Within r2SCAN with spin–orbit coupling, cubic diiron arsenide in F-43m, cubic is found to have an anisotropy constant K of -0.47 MJ/m³ and a MCA energy of -0.063 meV per magnetic atom.

Within r2SCAN with spin–orbit coupling, tetragonal CrCoNi2 in I-4m2, tetragonal is found to have an anisotropy constant K of 0.31 MJ/m³ and a MCA energy of 0.042 meV per magnetic atom.

orthorhombic HfCrFe in Imma, orthorhombic was studied in r2SCAN with spin–orbit coupling, where its anisotropy constant K equals 2.77 MJ/m³, its MCA energy equals 0.39 meV per magnetic atom, its μ₀H_a equals 15 T, its κ (magnetic hardness) equals 4.08 and its theoretical (BH)_max equals 42 kJ/m³.

Within r2SCAN with spin–orbit coupling, rhombohedral SrCoNi2 in R-3m, rhombohedral is found to have an anisotropy constant K of -0.80 MJ/m³ and a MCA energy of -0.12 meV per magnetic atom.

Within r2SCAN with spin–orbit coupling, MoFe2Pt8 in C2/m is found to have an anisotropy constant K of 1.27 MJ/m³, a MCA energy of 0.65 meV per magnetic atom, a μ₀H_a of 5.4 T, a κ (magnetic hardness) of 2.15 and a theoretical (BH)_max of 69 kJ/m³.

tetragonal FeNi2ZnN in P4/mmm, tetragonal was studied in r2SCAN with spin–orbit coupling, where its anisotropy constant K equals 0.97 MJ/m³ and its MCA energy equals 0.32 meV per magnetic atom.

trigonal Gd2GeBr2 in P-3m1, trigonal was studied in r2SCAN with spin–orbit coupling, where its anisotropy constant K equals 0.0018 MJ/m³ and its MCA energy equals 0.0008 meV per magnetic atom.

Within r2SCAN with spin–orbit coupling, tetragonal V3Al in P4/mmm, tetragonal is found to have an anisotropy constant K of -0.0055 MJ/m³ and a MCA energy of -0.0010 meV per magnetic atom.